Simulation summary

KLiO (space group Cmce) was studied in r2SCAN+D3(BJ) (remark: without LO-TO splitting), where its top optical phonon equals 700 cm-1.
Na2TlInBr4 (space group P2/m) was studied in LDA (remark: without LO-TO splitting), where its top optical phonon equals 162 cm-1.
Within r²SCAN, wurtzite-stannite Cu2ZnSiS4 (at 2.5 GPa) (remark: without LO-TO splitting) is found to have a top optical phonon of 532 cm-1.
Within r²SCAN, SrCu2F6 (space group P-31m) (remark: doubtful: the result may have an error that comes from the set-up or the analysis; without LO-TO splitting) is found to have a top optical phonon of 456 cm-1.
Within r²SCAN, ZnSiAs2 (space group R3m) (+2% biaxial strain in the (11-20) plane) (remark: without LO-TO splitting) is found to have a top optical phonon of 426 cm-1.
Within HSE06+D3(BJ), TePBr (space group P3m1) (remark: without LO-TO splitting) is found to have a top optical phonon of 361 cm-1.
Within PBEsol, BaCa2S3 (space group Immm) (remark: without LO-TO splitting) is found to have a top optical phonon of 309 cm-1.
Within PBEsol, Y2SSe2 (space group C2/m) (remark: without LO-TO splitting) is found to have a top optical phonon of 271 cm-1.
Within r²SCAN, WMoRuPt (space group Pmmm) (remark: without LO-TO splitting) is found to have a top optical phonon of 209 cm-1.
LaPtSi (space group I41md) (-1% biaxial strain in the (001) plane) was studied in r²SCAN (remark: without LO-TO splitting), where its top optical phonon equals 328 cm-1.
Within r²SCAN, ScNbO4 (space group Cmc21) (remark: without LO-TO splitting) is found to have a top optical phonon of 949 cm-1.
Within MACE-MPA-0 (machine-learned potential), K2MoOBr5 (space group I4mm) (remark: doubtful: it relaxed to a cell whose proportions differ from the given one's by over 8%; without LO-TO splitting) is found to have a top optical phonon of 856 cm-1.
Within WC, CsAsF6 (space group R-3m) (remark: without LO-TO splitting) is found to have a top optical phonon of 656 cm-1.
ordered Mg0.5Hg0.5SnAs1.5P0.5 (space group P1) (+2.25% biaxial strain in the (001) plane) was studied in PET-OMat-S (machine-learned potential) (remark: without LO-TO splitting), where its top optical phonon equals 312 cm-1.
Within PBEsol, Ta3Nb4 (space group I4/mmm) (-1.6% biaxial strain in the (001) plane) (remark: without LO-TO splitting) is found to have a top optical phonon of 209 cm-1.
Within r²SCAN, LiSr2AgO4 (space group P4/mmm) (-3% uniaxial strain along [001]) (remark: without LO-TO splitting) is found to have a top optical phonon of 577 cm-1.